Within r2SCAN+rVV10, CsZrSCl$_7$ in P1, triclinic is found to have a ΔH$_f$ of -1.7 eV/atom.